Q: What does a collision-limit estimate on PBE0-D3(BJ) give for the gas-phase reaction Ti(NMe2)3(OSiH3) → Ti(NMe2)2(OSiH3) + NMe2 (remark: not checked against measurements)?
A: The log10 of the upper limit to the high-pressure-limit rate constant (s⁻¹) at 200 °C is -13.9, the log10 of the upper limit to the high-pressure-limit rate constant (s⁻¹) at 300 °C is -7.9 and the log10 of the upper limit to the high-pressure-limit rate constant (s⁻¹) at 400 °C is -3.7.

Q: What does a collision-limit estimate on PBE0-D3(BJ) give for the gas-phase reaction ZnMe2(NMe3) → ZnMe2 + NMe3 (remark: not checked against measurements; at the collision or kT/h limit)?
A: The log10 of the upper limit to the high-pressure-limit rate constant (s⁻¹) at 200 °C is 13.0 and the log10 of the upper limit to the high-pressure-limit rate constant (s⁻¹) at 300 °C is 13.1.

Q: What does a collision-limit estimate on CCSD(T)//PBE0-D3(BJ) give for the gas-phase reaction In(tBu)Cl2 → InCl2 + tBu (remark: not checked against measurements)?
A: The log10 of the upper limit to the high-pressure-limit rate constant (s⁻¹) at 200 °C is -5.7, the log10 of the upper limit to the high-pressure-limit rate constant (s⁻¹) at 300 °C is -1.3 and the log10 of the upper limit to the high-pressure-limit rate constant (s⁻¹) at 400 °C is 1.8.

Task: estimate the a collision-limit estimate on CCSD(T)//PBE0-D3(BJ) result for the gas-phase reaction ZnH(NHtBu) → ZnH + NHtBu (remark: not checked against measurements).
Answer: log10 of the upper limit to the high-pressure-limit rate constant (s⁻¹) at 200 °C -20.7, log10 of the upper limit to the high-pressure-limit rate constant (s⁻¹) at 300 °C -14.0 and log10 of the upper limit to the high-pressure-limit rate constant (s⁻¹) at 400 °C -9.2